Simulation summary

Al substituting for Ru in an amorphous SiO2 capacitor with Ru(0001) electrodes and 1.1 additional O atoms per nm², in the interfacial atomic layer of the electrode at interface 1, 1 O and 9 Ru nearest neighbours, areal density 10.5×10¹³ cm⁻² by GGA-PBEsol (remark: one site in one model) -> Bader charge of the Al atom 1.75 e
Al on Ti's site in a stack of monoclinic HfO2(010) between TiN(001) electrodes with 7.5 more O per nm², in the electrode's outer plane at interface 1, at a site bonded to 5 N + 1 O, 9.4×10¹³ per cm² by GGA-PBEsol (remark: one site in one model) -> Bader charge of the Al atom 2.46 e
As2Se3 (C2/m), aluminum interstitial defect by r²SCAN+rVV10 -> Bader charge of the Al atom (defect charge +3) 2.17 e, Bader charge of the Al atom (defect charge +1) 2.19 e
Al on Mo's site in a stack of monoclinic HfO2(010) between Mo(110) electrodes with 5.6 more O per nm², in the interfacial atomic layer of the electrode at interface 1, 9 Mo and 2 O nearest neighbours, areal density 9.4×10¹³ cm⁻² by LAK (remark: one site in one model) -> Bader charge of the Al atom 1.60 e
fivefold-coordinated site on the α-AlF3 (01-12) surface, top Al atom (originally bonded to 5 F) carrying 3 Cl (the surface has 3 F fewer), simulation cell with a 1.92 nm² cross-section parallel to the surface by r²SCAN+rVV10 (remark: a state may be metastable) -> Bader charge of the Al atom 2.55 e, total Bader charge of the ligands -2.41 e, outward displacement of the Al atom 2.41 Å, length of the Al atom's shortest bond to the surface 1.76 Å, number of the Al atom's remaining bonds to the surface 2
cubic CdS (F-43m), aluminum interstitial defect by r²SCAN -> Bader charge of the Al atom (defect charge +3) 2.37 e
amorphous AlOF, top Al atom (originally bonded to 4 F and 2 O) carrying 3 HCOO (the surface has 3 F fewer), in a rebuilt form of the surface, 1.39 nm² cell by r²SCAN+rVV10 (remark: a state may be metastable; one site of one small amorphous model) -> Bader charge of the Al atom 2.62 e, total Bader charge of the ligands -2.63 e, outward displacement of the Al atom -0.02 Å, length of the Al atom's shortest bond to the surface 1.82 Å, number of the Al atom's remaining bonds to the surface 3
1T-HfS2 (P-3m1), Al on Hf's site by r²SCAN+rVV10 -> Bader charge of the Al atom (defect charge -1) 2.39 e
B4C (Cm), aluminum interstitial defect by r²SCAN -> Bader charge of the Al atom (defect charge +3) 2.49 e, Bader charge of the Al atom (defect charge +2) 2.49 e, Bader charge of the Al atom (defect charge +1) 2.48 e, Bader charge of the Al atom (defect charge -1) 2.46 e, Bader charge of the Al atom (defect charge -2) 2.41 e
clean (0001) facet of α-Al2O3, top Al atom (originally bonded to 3 O) carrying 1 CH3COO (the surface has 1 H on its O atoms), simulation cell with a 1.37 nm² cross-section parallel to the surface by r²SCAN+rVV10 -> Bader charge of the Al atom 2.59 e, total Bader charge of the ligands -0.83 e, outward displacement of the Al atom 0.44 Å, length of the Al atom's shortest bond to the surface 1.73 Å, number of the Al atom's remaining bonds to the surface 3
γ-InSe (R3m), aluminum interstitial defect by r²SCAN+rVV10 (remark: the guest may have taken a host atom's site) -> Bader charge of the Al atom (defect charge +1) 1.98 e
substitutional Al on the S site in freestanding 1T-SnS2 monolayer by HSE (remark: the same atoms are lower as another defect; such sites, shapes and spins missed their lab check) -> Bader charge of the Al atom (charge -1) 0.85 e, net spin moment (charge -2) 1 μB, distance from the Al atom to its nearest neighbour, Sn (charge -2) 2.71 Å, Bader charge of the Al atom (charge -2) 1.01 e
Al on Mo's site in a stack of amorphous Al2O3 between Mo(110) electrodes, in the electrode's outer plane at interface 1, at a site bonded to 3 Al + 10 Mo, 8.9×10¹³ per cm² by LAK (remark: one site in one model; unstable Bader basins) -> Bader charge of the Al atom 0.80 e
Al on W's site in a stack of orthorhombic Hf0.5Zr0.5O2 between W(001) electrodes, in the interfacial atomic layer of the electrode at interface 1, 2 Hf and 8 W nearest neighbours, areal density 7.5×10¹³ cm⁻² by LAK (remark: one site in one model) -> Bader charge of the Al atom 0.49 e
cubic In2O3, aluminum substitutional on indium, substitutional site 8a, coordination number 6 with O ligands, mean bond length at the site 2.18 Å by r²SCAN -> Bader charge of the Al atom (defect charge +2) 2.59 e, Bader charge of the Al atom (defect charge 0) 2.59 e
wurtzite CdSe, aluminum substitutional on cadmium by r²SCAN+rVV10 -> Bader charge of the Al atom (defect charge +1) 2.24 e
3C-SiC (F-43m), Al on Si's site by r²SCAN -> Bader charge of the Al atom (defect charge -1) 2.40 e
tetragonal BaTiO3 (P4mm), Al on Ba's site by r²SCAN (remark: the perfect host is probably unstable at 0 K) -> Bader charge of the Al atom (defect charge +1) 2.55 e
Al on N's site in a stack of amorphous HfO2 and amorphous SiO2 between TiN(001) electrodes with 1.7 more O per nm², 2.3 Å from the electrode's outer plane at interface 1 (with the amorphous HfO2), at a site bonded to 5 Ti, 8.6×10¹³ per cm² by HSE (remark: one site in one model; the defect moves or rebonds away from this site; includes another atom's leaving its site) -> Bader charge of the Al atom 2.50 e
zinc-blende GaP (F-43m), aluminum interstitial defect by r²SCAN -> Bader charge of the Al atom (defect charge +3) 2.28 e, Bader charge of the Al atom (defect charge -1) 1.55 e
Si2ON2 (Cmc2_1), aluminum interstitial defect by r²SCAN (remark: the guest may have taken a host atom's site) -> Bader charge of the Al atom (defect charge 0) 2.55 e, Bader charge of the Al atom (defect charge -1) 2.54 e
AlN(0001), with three F for every four top Al atoms, top Al atom (originally bonded to 3 N and 3 F) carrying 1 hfac (the surface has 1 F fewer), simulation cell with a 1.33 nm² cross-section parallel to the surface by r²SCAN+rVV10 (remark: the polar slab has an unscreened field) -> Bader charge of the Al atom 2.53 e, total Bader charge of the ligands -0.87 e, outward displacement of the Al atom -0.20 Å, length of the Al atom's shortest bond to the surface 1.87 Å, number of the Al atom's remaining bonds to the surface 3
Al on Ta's site in a stack of monoclinic HfO2(001) between TaN(001) electrodes, in the electrode's outer plane at interface 1, at a site bonded to 4 N + 1 O, 7.5×10¹³ per cm² by GGA-PBEsol (remark: one site in one model) -> Bader charge of the Al atom 2.41 e
alpha-As2Te3, aluminum substitutional on arsenic, 4i site, CN = 6 (Te), mean d = 2.88 Å by r²SCAN+rVV10 -> Bader charge of the Al atom (defect charge 0) 1.97 e
N site occupied by Al in a stack of amorphous SiO2 between two TiN(001) contacts with an extra 1.7 O per nm², at interface 1, 2.0 Å from the electrode's outer plane, bonded to 5 Ti, 8.6×10¹³ per cm² by HSE (remark: one site in one model; the defect moves or rebonds away from this site) -> Bader charge of the Al atom 0.92 e
Al on Ta's site in a stack of amorphous Al2O3 between TaN(001) electrodes with 4.8 more O per nm², in the electrode's outer plane at interface 1, at a site bonded to 5 N + 1 O, 8.0×10¹³ per cm² by HSE (remark: one site in one model) -> Bader charge of the Al atom 2.50 e
Al at Ti's lattice site in an m-HfO2(001) stack between Ti3AlC(001) electrodes, in the outermost electrode layer at interface 1, site coordinated by 4 Al, 1 C and 1 O, areal density 7.5×10¹³ cm⁻² by LAK (remark: one site in one model; unstable Bader basins) -> Bader charge of the Al atom 1.62 e
aluminum on nitrogen's site in a stack of monoclinic ZrO2(010) sandwiched between TiN(001) electrodes with 5.5 more oxygen atoms per nm², at interface 1, 2.0 Å from the electrode's outer plane, bonded to 5 Ti, 9.2×10¹³ per cm² by GGA-PBEsol (remark: one site in one model; the defect moves or rebonds away from this site; includes another atom's leaving its site) -> Bader charge of the Al atom 2.53 e
Si2CN4 (Aea2), aluminum substitutional on carbon by r²SCAN -> Bader charge of the Al atom (defect charge +3) 2.53 e, Bader charge of the Al atom (defect charge +1) 2.47 e, Bader charge of the Al atom (defect charge 0) 2.45 e, Bader charge of the Al atom (defect charge -1) 2.35 e
Al substituting for W in an amorphous Al2O3 capacitor with W(110) electrodes and 6.2 additional O atoms per nm², in the interfacial atomic layer of the electrode at interface 1, 2 O and 6 W nearest neighbours, areal density 8.8×10¹³ cm⁻² by HSE (remark: one site in one model; unstable Bader basins) -> Bader charge of the Al atom 1.69 e